Compound	Space group	Method	Result
double perovskite Sr$_{2}$GdSbO$_{6}$	-	r2SCAN meta-GGA	single-axis rms displacement u$_{rms}$ (Sr, 0 K) 0.041 Å; single-axis rms displacement u$_{rms}$ (Gd, 0 K) 0.030 Å; single-axis rms displacement u$_{rms}$ (Sb, 0 K) 0.028 Å; single-axis rms displacement u$_{rms}$ (O, 0 K) 0.060 Å
LiI	Fm$\bar{3}$m	r2SCAN+rVV10	single-axis rms displacement u$_{rms}$ (Li, 0 K) 0.118 Å; single-axis rms displacement u$_{rms}$ (I, 0 K) 0.047 Å
La$_{2}$TeI$_{2}$	R$\bar{3}$m	r2SCAN+rVV10	single-axis rms displacement u$_{rms}$ (La, 0 K) 0.041 Å; single-axis rms displacement u$_{rms}$ (Te, 0 K) 0.040 Å; single-axis rms displacement u$_{rms}$ (I, 0 K) 0.046 Å
Cr$_{3}$BO$_{6}$	Pnma	r2SCAN+U	single-axis rms displacement u$_{rms}$ (Cr, 0 K) 0.035 Å; single-axis rms displacement u$_{rms}$ (B, 0 K) 0.049 Å; single-axis rms displacement u$_{rms}$ (O, 0 K) 0.049 Å
Cu2HgSiS4	I-42m	r2SCAN meta-GGA	single-axis rms displacement u$_{rms}$ (Cu, 0 K) 0.054 Å; single-axis rms displacement u$_{rms}$ (Hg, 0 K) 0.043 Å; single-axis rms displacement u$_{rms}$ (Si, 0 K) 0.047 Å; single-axis rms displacement u$_{rms}$ (S, 0 K) 0.050 Å
6R-TaSe$_{2}$	-	r2SCAN+rVV10	single-axis rms displacement u$_{rms}$ (Ta, 0 K) 0.032 Å; single-axis rms displacement u$_{rms}$ (Se, 0 K) 0.038 Å
Sc3GaO6	R-3	r2SCAN meta-GGA	single-axis rms displacement u$_{rms}$ (Sc, 0 K) 0.039 Å; single-axis rms displacement u$_{rms}$ (Ga, 0 K) 0.035 Å; single-axis rms displacement u$_{rms}$ (O, 0 K) 0.053 Å
VCoSi	F$\bar{4}$3m	r2SCAN meta-GGA	single-axis rms displacement u$_{rms}$ (V, 0 K) 0.037 Å; single-axis rms displacement u$_{rms}$ (Co, 0 K) 0.035 Å; single-axis rms displacement u$_{rms}$ (Si, 0 K) 0.044 Å
Li3AlF6	Pna21	r2SCAN meta-GGA	single-axis rms displacement u$_{rms}$ (Li, 0 K) 0.088 Å; single-axis rms displacement u$_{rms}$ (Al, 0 K) 0.045 Å; single-axis rms displacement u$_{rms}$ (F, 0 K) 0.061 Å
InAlO$_{2}$	R$\bar{3}$m	r2SCAN meta-GGA	single-axis rms displacement u$_{rms}$ (In, 0 K) 0.035 Å; single-axis rms displacement u$_{rms}$ (Al, 0 K) 0.042 Å; single-axis rms displacement u$_{rms}$ (O, 0 K) 0.050 Å
Fe3B7O14	Cc	r2SCAN+U	single-axis rms displacement u$_{rms}$ (Fe, 0 K) 0.041 Å; single-axis rms displacement u$_{rms}$ (B, 0 K) 0.048 Å; single-axis rms displacement u$_{rms}$ (O, 0 K) 0.049 Å
Zr$_{2}$NiAs$_{2}$	P6$_{3}$/mmc	r2SCAN meta-GGA	single-axis rms displacement u$_{rms}$ (Zr, 0 K) 0.038 Å; single-axis rms displacement u$_{rms}$ (Ni, 0 K) 0.044 Å; single-axis rms displacement u$_{rms}$ (As, 0 K) 0.037 Å
TaRuP	Pnma	r2SCAN meta-GGA	single-axis rms displacement u$_{rms}$ (Ta, 0 K) 0.029 Å; single-axis rms displacement u$_{rms}$ (Ru, 0 K) 0.031 Å; single-axis rms displacement u$_{rms}$ (P, 0 K) 0.041 Å
CdSb2	I4122	r2SCAN+rVV10	single-axis rms displacement u$_{rms}$ (Cd, 0 K) 0.050 Å; single-axis rms displacement u$_{rms}$ (Sb, 0 K) 0.041 Å
MgAl2Se2S2	R-3m	r2SCAN+rVV10	single-axis rms displacement u$_{rms}$ (Mg, 0 K) 0.060 Å; single-axis rms displacement u$_{rms}$ (Al, 0 K) 0.052 Å; single-axis rms displacement u$_{rms}$ (Se, 0 K) 0.043 Å; single-axis rms displacement u$_{rms}$ (S, 0 K) 0.053 Å
Tl2PdCl4	P4/mmm	r2SCAN+rVV10	single-axis rms displacement u$_{rms}$ (Tl, 0 K) 0.047 Å; single-axis rms displacement u$_{rms}$ (Pd, 0 K) 0.045 Å; single-axis rms displacement u$_{rms}$ (Cl, 0 K) 0.063 Å
K$_{3}$TaF$_{8}$	P6$_{3}$mc	r2SCAN meta-GGA	single-axis rms displacement u$_{rms}$ (K, 0 K) 0.062 Å; single-axis rms displacement u$_{rms}$ (Ta, 0 K) 0.035 Å; single-axis rms displacement u$_{rms}$ (F, 0 K) 0.071 Å
Cu$_{2}$BeSiS$_{4}$	I$\bar{4}$2m	r2SCAN meta-GGA	single-axis rms displacement u$_{rms}$ (Cu, 0 K) 0.050 Å; single-axis rms displacement u$_{rms}$ (Be, 0 K) 0.070 Å; single-axis rms displacement u$_{rms}$ (Si, 0 K) 0.047 Å; single-axis rms displacement u$_{rms}$ (S, 0 K) 0.048 Å
Ca$_{3}$RhO$_{6}$	R$\bar{3}$	r2SCAN meta-GGA	single-axis rms displacement u$_{rms}$ (Ca, 0 K) 0.047 Å; single-axis rms displacement u$_{rms}$ (Rh, 0 K) 0.031 Å; single-axis rms displacement u$_{rms}$ (O, 0 K) 0.057 Å
Na$_{2}$Cu$_{2}$TeO$_{6}$	C2/m	r2SCAN meta-GGA	single-axis rms displacement u$_{rms}$ (Na, 0 K) 0.062 Å; single-axis rms displacement u$_{rms}$ (Cu, 0 K) 0.042 Å; single-axis rms displacement u$_{rms}$ (Te, 0 K) 0.029 Å; single-axis rms displacement u$_{rms}$ (O, 0 K) 0.055 Å
Ba$_{2}$SrO$_{3}$	P$\bar{3}$m1	r2SCAN meta-GGA	single-axis rms displacement u$_{rms}$ (Ba, 0 K) 0.038 Å; single-axis rms displacement u$_{rms}$ (Sr, 0 K) 0.041 Å; single-axis rms displacement u$_{rms}$ (O, 0 K) 0.069 Å
AlSiS	R$\bar{3}$m	r2SCAN+rVV10	single-axis rms displacement u$_{rms}$ (Al, 0 K) 0.054 Å; single-axis rms displacement u$_{rms}$ (Si, 0 K) 0.051 Å; single-axis rms displacement u$_{rms}$ (S, 0 K) 0.052 Å
Cr$_{2}$F$_{7}$	Imma	r2SCAN+U	single-axis rms displacement u$_{rms}$ (Cr, 0 K) 0.041 Å; single-axis rms displacement u$_{rms}$ (F, 0 K) 0.066 Å
LaCo$_{3}$Cr$_{4}$O$_{12}$	Im$\bar{3}$	r2SCAN+U	single-axis rms displacement u$_{rms}$ (La, 0 K) 0.030 Å; single-axis rms displacement u$_{rms}$ (Co, 0 K) 0.036 Å; single-axis rms displacement u$_{rms}$ (Cr, 0 K) 0.034 Å; single-axis rms displacement u$_{rms}$ (O, 0 K) 0.052 Å
BaCr$_{2}$(P$_{2}$O$_{7}$)$_{2}$	P$\bar{1}$	r2SCAN+U	single-axis rms displacement u$_{rms}$ (Ba, 0 K) 0.041 Å; single-axis rms displacement u$_{rms}$ (Cr, 0 K) 0.036 Å; single-axis rms displacement u$_{rms}$ (P, 0 K) 0.039 Å; single-axis rms displacement u$_{rms}$ (O, 0 K) 0.056 Å
Fe2CuGe2	Pmma	r2SCAN meta-GGA	single-axis rms displacement u$_{rms}$ (Fe, 0 K) 0.040 Å; single-axis rms displacement u$_{rms}$ (Cu, 0 K) 0.046 Å; single-axis rms displacement u$_{rms}$ (Ge, 0 K) 0.041 Å
Cu$_{3}$TaSe$_{3}$S	R3m	r2SCAN meta-GGA	single-axis rms displacement u$_{rms}$ (Cu, 0 K) 0.051 Å; single-axis rms displacement u$_{rms}$ (Ta, 0 K) 0.030 Å; single-axis rms displacement u$_{rms}$ (Se, 0 K) 0.042 Å; single-axis rms displacement u$_{rms}$ (S, 0 K) 0.050 Å
orthorhombic CaCl$_{2}$	Pnnm	r2SCAN+rVV10	single-axis rms displacement u$_{rms}$ (Ca, 0 K) 0.056 Å; single-axis rms displacement u$_{rms}$ (Cl, 0 K) 0.066 Å
MgAl2Se4	I-42m	r2SCAN+rVV10	single-axis rms displacement u$_{rms}$ (Mg, 0 K) 0.060 Å; single-axis rms displacement u$_{rms}$ (Al, 0 K) 0.053 Å; single-axis rms displacement u$_{rms}$ (Se, 0 K) 0.045 Å
DyPdPb	P$\bar{6}$2m	r2SCAN meta-GGA	single-axis rms displacement u$_{rms}$ (Dy, 0 K) 0.036 Å; single-axis rms displacement u$_{rms}$ (Pd, 0 K) 0.043 Å; single-axis rms displacement u$_{rms}$ (Pb, 0 K) 0.033 Å
Ba$_{2}$YF$_{7}$	P2$_{1}$/c	r2SCAN meta-GGA	single-axis rms displacement u$_{rms}$ (Ba, 0 K) 0.037 Å; single-axis rms displacement u$_{rms}$ (Y, 0 K) 0.037 Å; single-axis rms displacement u$_{rms}$ (F, 0 K) 0.068 Å
Ti5Si4	Pnma	r2SCAN meta-GGA	single-axis rms displacement u$_{rms}$ (Ti, 0 K) 0.040 Å; single-axis rms displacement u$_{rms}$ (Si, 0 K) 0.046 Å